Crystal  Space group  System  Theory  Remark  Result
β-Si3N4(0001) with 6.0 OH and 6.0 NH per nm²  -  band of the bend of OH bonded to Si (4 modes per cell) at the reacting site before the step O-H* + Hf(NMe2)4 → O-Hf(NMe2)3* + HNMe2, 1.5 nm² cell  GGA-PBEsol  such values missed their lab check in r2SCAN+rVV10  harmonic band position averaged over modes with intensities as weights 1033 cm-1
aminated monoclinic HfO2(001), with 3.8 bridging NH2 and 3.8 bridging OH per nm²  -  band of the Hf-N stretch of NH bonded to two Hf and Mo (mixed with the antisymmetric Hf-O stretch of OH bonded to two Hf; bend of OH bonded to two Hf and Mo; one mode per cell) at the reacting site after the step N-H* + MoO2Cl2 → N-MoO2Cl* + HCl, 1.1 nm² cell  rev-vdW-DF2  such values missed their lab check in r2SCAN+rVV10; the product may have lower forms; less sure, as it couples to atoms that were held  band position (harmonic approximation) 595 cm-1
4H-SiC  -  C–Sc complex ($\mathrm{C_{Si}}$–$\mathrm{Sc_{Si}}$), 4H polytype, charge -1, C1 symmetry, local vibrational mode: the 5th highest of 5, mostly of atoms other than the defect's C, in a phonon gap  r²SCAN  its lab check passed, but had no case like this  harmonic wavenumber ν̃ 652 cm-1; harmonic frequency with ¹³C substituted for ¹²C at the defect C atom 651 cm-1
uncovered (111) face of rhodium  -  band of the in-plane vibration of H bonded to three Rh (the higher in wavenumber of 2 such; one mode per cell) at the reacting site after the step H2O → OH* + H* (H2O dissociates at a bond to H), 1.0 nm² cell  rev-vdW-DF2  such values missed their lab check in r2SCAN+rVV10; the product may have lower forms  band position (harmonic approximation) 761 cm-1
uncovered (110) face of molybdenum  -  band of the in-plane vibration of H bonded to three Mo (the lower in wavenumber of 2 such; one mode per cell) at the reacting site after the step N2H4 → NHNH2* + H* (N2H4 dissociates at a bond to H), 1.1 nm² cell  GGA-PBEsol  such values missed their lab check in r2SCAN+rVV10; the product may have lower forms  band position (harmonic approximation) 800 cm-1
cubic ZnTe  -  Cl–H complex ($\mathrm{Cl_{Te}}$–$\mathrm{H_{i}}$), charge 0, C2v symmetry, local vibrational mode: the highest of 4, an asymmetric Zn-H-Zn stretch  r²SCAN  rough, as the stretch pulls hard on its neighbours  harmonic wavenumber ν̃ 1481 cm-1; ω$_{harm}$ (64-site cell, 1 k-point) 1484 cm-1; harmonic wavenumber with deuterium substituted for the hydrogen atom of the defect 1051 cm-1
zinc-blende InP  F-43m  P on In's site next to S on P's site, charge +1, C3v symmetry, local vibrational mode: the 3rd highest of 6 found about its light atoms, 2-fold degenerate, in a phonon gap  PBEsol at r²SCAN's lattice  its lab check passed, but had no case like this; further local modes may be missing  ω$_{harm}$ (64-site cell, 1 k-point) 273 cm-1
uncovered (0001) face of ruthenium  -  band of the C-H stretch of CH3 bonded to Ru and Si (the lower in wavenumber of 2 such; 2 modes per cell) at the reacting site after the step SiHMe3 → SiMe3* + H*, 1.0 nm² cell  GGA-PBEsol  such values missed their lab check in r2SCAN+rVV10; the product may have lower forms  harmonic band position averaged over modes with intensities as weights 2364 cm-1